First-principles data

Positive charge carriers (holes) in Ge1 I2 La2 (R-3m, #166) was studied in HSE06+SOC, where its highest power factor over relaxation time (300 K) equals 36 ×10¹⁰ W/(m K² s), its highest power factor over relaxation time (600 K) equals 58 ×10¹⁰ W/(m K² s) and its highest power factor over relaxation time (900 K) equals 65 ×10¹⁰ W/(m K² s). Within HSE06+SOC, electrons in LaInOSe2 (P4/nmm) is found to have a highest power factor over relaxation time (300 K) of 7.1 ×10¹⁰ W/(m K² s), a highest power factor over relaxation time (600 K) of 23 ×10¹⁰ W/(m K² s) and a highest power factor over relaxation time (900 K) of 44 ×10¹⁰ W/(m K² s). Conduction-band electrons in Ag2 Ge1 Hg1 S3 Se1 (Cm, #8) was studied in HSE06+SOC, where its highest power factor over relaxation time (300 K) equals 1.5 ×10¹⁰ W/(m K² s), its highest power factor over relaxation time (600 K) equals 4.0 ×10¹⁰ W/(m K² s) and its highest power factor over relaxation time (900 K) equals 7.3 ×10¹⁰ W/(m K² s). Within HSE06+SOC, positive charge carriers (holes) in B1 Ba3 O7 P1 (P6₃mc, #186) is found to have a highest power factor over relaxation time (300 K) of 7.2 ×10¹⁰ W/(m K² s), a highest power factor over relaxation time (600 K) of 12 ×10¹⁰ W/(m K² s) and a highest power factor over relaxation time (900 K) of 15 ×10¹⁰ W/(m K² s). Within HSE06+SOC, electrons in BaS3 (P21212) is found to have a highest power factor over relaxation time (with a coefficient of at least 100 microvolt per K, 900 K) of 25 ×10¹⁰ W/(m K² s). Within r2SCAN+SOC, positive charge carriers (holes) in bismuth vanadium oxide Bi₄V₂O₁₁ (Cm, #8) is found to have a highest power factor over relaxation time (300 K) of 9.3 ×10¹⁰ W/(m K² s), a highest power factor over relaxation time (600 K) of 14 ×10¹⁰ W/(m K² s) and a highest power factor over relaxation time (900 K) of 16 ×10¹⁰ W/(m K² s). Conduction-band electrons in magnesium indium tin arsenide MgIn₂SnAs₄ (I-42m, #121) was studied in HSE06+SOC, where its highest power factor over relaxation time (with a coefficient of at least 100 microvolt per K, 900 K) equals 4.8 ×10¹⁰ W/(m K² s). Within r2SCAN+SOC, conduction-band electrons in copper mercury indium telluride CuHgInTe₃ (Cm, #8) (remark: The undoped crystal's own electrons and holes change the coefficient by 10 μV/K or more up to 10¹⁸ per cm³ at 300 K, up to 10¹⁸ at 600 K and up to 10¹⁹ at 900 K, and the second set's often at heavier doping and lower temperature too. Those values hang on the gap, and on giving electrons and holes the same relaxation time. r2SCAN usually makes a gap too narrow. HSE06 gives these bands a gap of 0.34 eV) is found to have a highest power factor over relaxation time (300 K) of 3.8 ×10¹⁰ W/(m K² s), a highest power factor over relaxation time (600 K) of 16 ×10¹⁰ W/(m K² s) and a highest power factor over relaxation time (900 K) of 33 ×10¹⁰ W/(m K² s). Within HSE06+SOC, positive charge carriers (holes) in Ba1 Mo2 O12 P2 (P2₁/c, #14) (remark: The holes are so heavy that they may hop rather than move in bands, which the calculation assumes) is found to have a highest power factor over relaxation time (300 K) of 9.0 ×10¹⁰ W/(m K² s), a highest power factor over relaxation time (600 K) of 10 ×10¹⁰ W/(m K² s) and a highest power factor over relaxation time (900 K) of 11 ×10¹⁰ W/(m K² s). Within HSE06+SOC, conduction-band electrons in As1 Ga1 Ge1 S1 (P3m1, #156) is found to have a highest power factor over relaxation time (with a coefficient of at least 100 microvolt per K, 300 K) of 26 ×10¹⁰ W/(m K² s). Within HSE06+SOC, holes in WMoSe4 (P-6m2) is found to have a highest power factor over relaxation time (300 K) of 6.8 ×10¹⁰ W/(m K² s), a highest power factor over relaxation time (600 K) of 15 ×10¹⁰ W/(m K² s) and a highest power factor over relaxation time (900 K) of 24 ×10¹⁰ W/(m K² s). Positive charge carriers (holes) in Ag2 B1 In1 S4 (I-4, #82) was studied in HSE06+SOC, where its highest power factor over relaxation time (with a coefficient of at least 100 microvolt per K, 300 K) equals 15 ×10¹⁰ W/(m K² s). Positive charge carriers (holes) in B1 Ba1 F2 Ga1 O3 (P6₃/m, #176) was studied in r2SCAN+SOC, where its highest power factor over relaxation time (300 K) equals 23 ×10¹⁰ W/(m K² s), its highest power factor over relaxation time (600 K) equals 29 ×10¹⁰ W/(m K² s) and its highest power factor over relaxation time (900 K) equals 29 ×10¹⁰ W/(m K² s). Holes in MgSe2O5 (Pbcn) was studied in HSE06+SOC, where its highest power factor over relaxation time (300 K) equals 6.7 ×10¹⁰ W/(m K² s), its highest power factor over relaxation time (600 K) equals 17 ×10¹⁰ W/(m K² s) and its highest power factor over relaxation time (900 K) equals 25 ×10¹⁰ W/(m K² s). Within HSE06+SOC, positive charge carriers (holes) in potassium sodium titanium oxide KNaTiO₃ (C2/c, #15) is found to have a highest power factor over relaxation time (300 K) of 9.3 ×10¹⁰ W/(m K² s), a highest power factor over relaxation time (600 K) of 24 ×10¹⁰ W/(m K² s) and a highest power factor over relaxation time (900 K) of 33 ×10¹⁰ W/(m K² s). Within r2SCAN+SOC, positive charge carriers (holes) in sodium tin oxide Na₄SnO₃ (Cc, #9) is found to have a highest power factor over relaxation time (300 K) of 7.9 ×10¹⁰ W/(m K² s), a highest power factor over relaxation time (600 K) of 15 ×10¹⁰ W/(m K² s) and a highest power factor over relaxation time (900 K) of 16 ×10¹⁰ W/(m K² s). Within r2SCAN+SOC, positive charge carriers (holes) in indium oxide In₂O₃ (Pnma, #62) (remark: The undoped crystal's own electrons and holes change the coefficient by 10 μV/K or more up to 10¹⁸ per cm³ at 600 K and up to 10¹⁹ at 900 K, and the second set's often at heavier doping and lower temperature too. Those values, of which some even have their sign reversed, hang on the gap, and on giving electrons and holes the same relaxation time. r2SCAN usually makes a gap too narrow. HSE06 gives these bands a gap of 1.68 eV) is found to have a highest power factor over relaxation time (300 K) of 16 ×10¹⁰ W/(m K² s), a highest power factor over relaxation time (600 K) of 23 ×10¹⁰ W/(m K² s) and a highest power factor over relaxation time (900 K) of 24 ×10¹⁰ W/(m K² s). Within r2SCAN+SOC, holes in RbPaF6 (Cmme) (remark: The holes are so heavy that they may hop rather than move in bands, which the calculation assumes) is found to have a highest power factor over relaxation time (300 K) of 4.7 ×10¹⁰ W/(m K² s), a highest power factor over relaxation time (600 K) of 5.2 ×10¹⁰ W/(m K² s) and a highest power factor over relaxation time (900 K) of 5.7 ×10¹⁰ W/(m K² s). Conduction-band electrons in Cu1 S5 Sb2 Sc1 (Cmc2₁, #36) was studied in r2SCAN+SOC (remark: The undoped crystal's own electrons and holes change the coefficient by 10 μV/K or more up to 10¹⁸ per cm³ at 900 K, and the second set's often at heavier doping and lower temperature too. Those values hang on the gap, and on giving electrons and holes the same relaxation time. r2SCAN usually makes a gap too narrow. HSE06 gives these bands a gap of 1.53 eV), where its highest power factor over relaxation time (with a coefficient of at least 100 microvolt per K, 300 K) equals 3.3 ×10¹⁰ W/(m K² s) and its highest power factor over relaxation time (with a coefficient of at least 100 microvolt per K, 600 K) equals 16 ×10¹⁰ W/(m K² s). Within HSE06+SOC, conduction-band electrons in Mg1 O7 S2 (P-1, #2) is found to have a highest power factor over relaxation time (300 K) of 3.2 ×10¹⁰ W/(m K² s), a highest power factor over relaxation time (600 K) of 8.9 ×10¹⁰ W/(m K² s) and a highest power factor over relaxation time (900 K) of 16 ×10¹⁰ W/(m K² s). Electrons in Ag2MgSnSe4 (I-4) was studied in HSE06+SOC, where its highest power factor over relaxation time (300 K) equals 1.5 ×10¹⁰ W/(m K² s), its highest power factor over relaxation time (600 K) equals 4.0 ×10¹⁰ W/(m K² s) and its highest power factor over relaxation time (900 K) equals 7.6 ×10¹⁰ W/(m K² s). Within r2SCAN+SOC, positive charge carriers (holes) in ruthenium zirconium silicide Ru₂ZrSi (Fm-3m, #225) (remark: The undoped crystal's own electrons and holes change the coefficient by 10 μV/K or more up to 10¹⁹ per cm³ at 600 K and up to 10¹⁹ at 900 K, and the second set's often at heavier doping and lower temperature too. Those values hang on the gap, and on giving electrons and holes the same relaxation time. HSE06 gives these bands a gap of 0.89 eV) is found to have a highest power factor over relaxation time (with a coefficient of at least 100 microvolt per K, 300 K) of 4.3 ×10¹⁰ W/(m K² s) and a highest power factor over relaxation time (with a coefficient of at least 100 microvolt per K, 900 K) of 28 ×10¹⁰ W/(m K² s). Holes in Ag2MgSiSe4 (I-42m) was studied in HSE06+SOC, where its highest power factor over relaxation time (300 K) equals 15 ×10¹⁰ W/(m K² s), its highest power factor over relaxation time (600 K) equals 34 ×10¹⁰ W/(m K² s) and its highest power factor over relaxation time (900 K) equals 46 ×10¹⁰ W/(m K² s). Within r2SCAN+SOC, conduction-band electrons in B2 Ba1 Be2 O6 (Fddd, #70) is found to have a highest power factor over relaxation time (with a coefficient of at least 100 microvolt per K, 300 K) of 7.1 ×10¹⁰ W/(m K² s).